Calculated properties

CrNi$_{3}$ [R-3m, no. 166] (under biaxial strain of -3.6% in the (0001) plane, other dimensions fixed) was studied in PET-OMat-S (machine-learned potential), where its energy relative to the unstrained cell equals 52.34 meV/atom and its mean in-plane stress, positive in tension equals -23.55 GPa.

WReO$_{6}$ [P4/mbm, no. 127] was studied in r²SCAN, where its density of states within about 0.4 eV of the Fermi level equals 0.162 states/eV per atom.

KBiO$_{2}$ [R-3m, no. 166] (P = 7.5 GPa) was studied in PBE+D3 (remark: doubtful), where its hole mass (harmonic mean over directions) equals 2.198 m_e.

Within MACE-MPA-0 (machine-learned potential), Hf$_{2}$ZrGeO$_{8}$ [Amm2, no. 38] is found to have a formation energy of -3.06 eV per atom.